Calculated properties

An ordered alloy with Si on 1 of 8 Al sites in AlN (P63mc) (wurtzite structure, neutral Al7SiN8 cell of symmetry P3m1, in tension along [0001], other stresses relaxed) was studied in r2SCAN (remark: run without spin, though a magnetic state lies lower at the highest stress), where its volume change at 13.8% tensile strain equals 9.6 % and its volume change at 15% tensile strain equals 11.0 %.

the surface reaction Al(CH$_3$)I(a) → AlI(a) + CH$_3$(a) over Al-terminated TiAl(110) (γ phase) was studied in optB88-vdW//rev-vdW-DF2 (remark: the same calculation in rev-vdW-DF2 missed its lab check), where its intrinsic activation energy of the surface step, from the adsorbed reactant equals 0.40 eV.

A Zn atom (bonded to 4 O; 3.73 Å from the defect) at interstitial H (charge +1; as a hydroxyl; nearest metals Zn at 2.4 Å, Zn at 2.5 Å, In at 2.8 Å, Ga at 3.0 Å and In at 3.1 Å) in amorphous In-Ga-Zn oxide (In:Ga:Zn = 2:1:2) was studied in r2SCAN (remark: such values missed their lab check; a learned potential made the glass), where its ⁶⁷Zn quadrupolar coupling constant C_Q equals -22.2 MHz and its electric field gradient asymmetry parameter equals 0.77.

an O vacancy near the interface of amorphous Al2O3 on ZnO(11-20) (0.5 Å into the amorphous Al2O3 from interface 1, total charge 0, reaction: the O vacancy + H2 → 2 H on its cations) was studied in r2SCAN+rVV10 (remark: one path at one site in one model; the products have a lower arrangement; not checked against measurements), where its final-state energy on the reaction path, measured from the unreacted neutral site and isolated H$_2$ equals -0.29 eV.

the dissociation of adsorbed CH$_3$CCH$_2$N(CH$_3$)CH$_3$ into adsorbed CH$_3$CCHN(CH$_3$)CH$_3$ and H on the Al/Ni-terminated NiAl(110) surface was studied in r2SCAN+rVV10//rev-vdW-DF2 (remark: not checked against measurements), where its reaction energy with each species adsorbed separately equals -0.38 eV.

an interstitial Bi in OSG (SiCOH) (a quarter of bridging linkages CH$_2$) (charge -1, mean over cells' lowest sites) was studied in r2SCAN (remark: this method missed its lab check; the glass is a bond-switching model), where its nearest-neighbor distance of Bi equals 1.80 Å.

Within transition-state theory on r2SCAN+rVV10 (no better than guessing on published processes), the initial uptake of (tert-butyl)phosphine with no inhibitor on bare (100)-oriented Si substrate with p(2×2)-ordered buckled dimers vs. an a-SiO$_2$ substrate with 4.1 surface OH groups/nm² (precursor at 10 Pa) (remark: this method missed its lab check on sticking probabilities; first steps on ideal surfaces, not a film's selectivity; one patch of a glass that a learned potential made; the limits are for a further step that takes 1 s or no time; the slab has a lower form; this approach missed its lab check on selectivity; uptake on SiO2 may be too low; uptake on bare Si may be too low) is found to have a log10(uptake rate on bare Si / uptake rate on SiO$_2$) at 400 °C (lower bound) of 18.1, a log10(uptake rate on bare Si / uptake rate on SiO$_2$) at 500 °C (lower bound) of 14.4, a log10(uptake rate on bare Si / uptake rate on SiO$_2$) at 600 °C (lower bound) of 12.1, an upper bound on log10 of the ratio of the uptake rate on bare Si to that on SiO$_2$ at 400 °C of 20.1, an upper bound on log10 of the ratio of the uptake rate on bare Si to that on SiO$_2$ at 500 °C of 18.5 and an upper bound on log10 of the ratio of the uptake rate on bare Si to that on SiO$_2$ at 600 °C of 17.0.

a freestanding (100)-oriented rutile TiO$_2$ (P42/mnm) film 6 cation layers thick (at -2% biaxial strain, bare) was studied in one-shot HSE06 on r2SCAN+rVV10 orbitals and geometries (remark: not checked against measurements; one-shot gaps come out too wide in this compound; the k-mesh can miss a band edge), where its χ (bulk CBM, two-surface average) equals 4.67 eV.

Within HSE06 on r2SCAN geometries, an O atom (bonded to 2 In and 1 Ga; 1.56 Å from the defect) at interstitial H (charge -1; as a hydroxyl; nearest metals In at 2.4 Å, In at 2.4 Å, In at 2.5 Å, In at 2.9 Å and Ga at 3.0 Å) in amorphous In-Ga-Zn oxide (In:Ga:Zn = 4:1:1) (remark: such values missed their lab check; a learned potential made the glass; metals trap two of the electrons, and in HSE06 such forms are almost never as stable as charge +1; includes a lasting rearrangement of the glass) is found to have a ¹⁷O quadrupole coupling constant (C_Q) of 4.28 MHz.

The reaction C11H19O2* + H* → Hthd at a full inhibitor layer of 2,2,6,6-tetramethyl-3,5-heptanedione (enol) (bound by Hthd + OH* → C11H19O2* + H2O; 1.4 per nm²) on amorphous SiO$_2$ with 4.1 OH/nm² (1.45 nm² cell) was studied in transition-state theory on ωB97M-V//r2SCAN+rVV10 (remark: r2SCAN+rVV10 missed its lab check on layers' densities and losses; one patch of a glass that a learned potential made; the reference surface relaxed to a lower form; the slab has a lower form), where its Arrhenius activation energy of the forward reaction at 250 °C equals 2.44 eV, its log10 of the first-order rate constant of the forward reaction in s⁻¹ at 250 °C equals -10.3, its log10 of the backward rate constant (s⁻¹) at 250 °C equals 10.8, its Arrhenius activation energy for desorption of the gaseous product at 250 °C equals 1.14 eV and its log10 of the first-order rate constant for desorption of the gaseous product in s⁻¹ at 250 °C equals 6.5.

N$_{\mathrm{i}}$ in alpha-germanium selenide was studied in r2SCAN+rVV10, where its r$_{min}$(N–Ge), charge state q = +1 equals 1.88 Å, its r$_{min}$(N–Se), charge state q = -1 equals 1.89 Å and its r$_{min}$(N–Ge), charge state q = -3 equals 1.86 Å.

Within PBE0-D3(BJ) on r2SCAN+rVV10 geometries, the reaction Si-H + HF → Si-F + H2 of one molecule with one Si-H bond in amorphous hydrogenated silicon carbonitride (a-SiCN:H) containing 21 at.% hydrogen (Si$_{46}$N$_{32}$C$_{26}$H$_{28}$ model) (at one 1.49 Å bond picked as typical, with the attacked Si bonded to H at 1.49, N at 1.87, C at 1.88 and C at 1.98 Å, and the leaving H to 1 Si) (remark: the glass is a bond-switching model; this glass's gap and easiest reactions may be those of defects) is found to have a calculated HOMO–LUMO gap at Γ of the initial molecule-free cell of 3.42 eV, a calculated zone-center band gap of the supercell with the intact molecule next to the reaction site of 3.41 eV, a calculated zone-center band gap of the transition-state supercell of 3.40 eV and a calculated cell bandgap at the Γ point after the reaction of 3.39 eV.

Within r2SCAN on HSE06 geometries, Cr$_{\mathrm{Si}}$ in diamond cubic silicon (Fd$\bar{3}$m) (charge 0, spin 1, about Td symmetry) (remark: may be spin-contaminated) is found to have a total spin population on the Cr atoms of 3.06 electrons and a total spin population on the Si atoms of -1.06 electrons.

Within rev-vdW-DF2, atomic Ni adsorbed on Ni-terminated δ-Ni2Si(100) (axes b < a < c) is found to have a sum of net atomic Bader charges over the adsorbate of -0.10 e, an adsorption-induced work function change at a coverage of one adsorbate per 1.05 nm² of -0.04 eV and a highest-frequency harmonic mode of the adsorbate of 205 cm⁻¹.

Within scalar-relativistic Hartree-Fock, the Cl–Sn pair (neutral atoms, isolated) (lowest electronic state found, relative to the separate atoms) (remark: not checked against measurements) is found to have a pair potential V(r) at r = 1.2 Å of 64.34 eV, a pair potential V(r) at r = 1.3 Å of 43.37 eV, a pair potential V(r) at r = 1.4 Å of 28.52 eV, a pair potential V(r) at r = 1.5 Å of 18.06 eV, a pair potential V(r) at r = 1.6 Å of 10.80 eV and a pair potential V(r) at r = 1.8 Å of 2.511 eV.

A C atom (bonded to H and 2 N) of intact adsorbed imidazole on bare TiN(100) (coverage 0.86 per nm²) was studied in RPBE ΔSCF on r2SCAN+rVV10 geometries (remark: not checked against measurements; the hole is probably overscreened in this small cell), where its core-level C 1s binding-energy shift (relative to C bonded to H and 2 N in gaseous imidazole, after adding the adsorbate-free surface's work function) equals -2.56 eV.